{"formula": "Mn2 Ni1 Zn1", "sg": "P4/mmm", "xc": "MACE-MPA-0 (machine-learned potential)", "average volume per atom [Å3/atom]": 13.1}